First-principles data

## the reaction Si2Cl6* → SiCl2SiCl3* + Cl* on Ni/Si-terminated NiSi(111) precovered with 1.9 Me-amd per nm², 1.54 nm² cell, Me-amd: N,N'-dimethylacetamidinate
rev-vdW-DF2 results
remark: this method missed its lab check on clean surfaces' barriers; the search may have missed a lower arrangement of the layer
activation barrier from the adsorbed reactant: 0.52 eV
energy of the transition state relative to the gas-phase reactant: -0.16 eV

## NO adsorbed on Ge(100)-(2×1), with one OH and one H on each dimer, and every OH on the same side of the row, coverage 0.78 per nm², reacted: its N on 2 Ge, inserted into a surface bond, and in the surface 1 Ge-Ge bond opened
HSE06-D3//r²SCAN+rVV10 results
remark: not checked against measurements; other products may be lower
reactive adsorption energy from the gas (negative if exothermic): -0.71 eV

## peroxyacetic acid/HF oxidation of the Si-Si bond in the silicon cluster model Si(SiH₃)₃-SiH₃, in water, 3 further explicit waters, etchant at 1 mol/L, its parts already together, multistep oxidation
ωB97M-V/SMD//B3LYP-D4 results
remark: this method missed its lab check
electronic energy of the reactant complex relative to the separated reactants: -30.9 kJ/mol
electronic energy of the first transition state relative to the separated reactants (Si-O forms and H transfer): 57.3 kJ/mol
electronic energy of the intermediate relative to the separated reactants (with the bond whole): 40.4 kJ/mol
electronic energy of the second transition state relative to the separated reactants (Si-O forms, Si-Si breaks, O-O breaks and H transfer): 53.6 kJ/mol
electronic energy of the product complex relative to the separated reactants: -507.6 kJ/mol

## uncharged 180° domain wall in an NbOI2-type monolayer of NbOClBr (Cl and Br on alternate bridges, with the metals paired across Cl), started between two pairs of chains, two walls per 2 cells
LDA results
remark: not checked against measurements; the wall may be at a saddle, and functionals differ widely
wall energy (negative if stripes are preferred): 0.02 meV/Å
peak polar displacement between the walls as a share of the uniform layer's: 0.92